Simulation summary

tetragonal SnCo2Mg (P4/mmm) was studied in DFT-LDA, where its elastic Debye temperature equals 440.7 K. Hf3IrAu2Al3 (P-62m) was studied in MS0, where its density of states within about 0.2 eV of the Fermi level equals 0.460 states/eV per atom. MnPdSb4 (P2/m) (spins 90° spiral) was studied in HSE06 hybrid DFT, where its theoretical band gap equals 0.00 eV. trigonal CrKS2O8 (P-3) was studied in PBEsol+U, where its largest spin moment on one atom equals 2.891 μB. Within r2SCAN meta-GGA, orthorhombic MnKFrF5 (Pmmm) is found to have a volume of 19.8 Å³/atom. Within r2SCAN meta-GGA, Co2AgCu3Al2 (R3m) is found to have a formation energy of -0.05 eV/atom. orthorhombic Lu3CP (Cmcm) was studied in HSE06 hybrid DFT, where its lowest optical phonon at the zone centre (negative if imaginary) equals 57.32 cm⁻¹. triclinic C4H15B11Br6Ge (P-1) was studied in r2SCAN+rVV10, where its electron effective mass equals 0.96 m_e.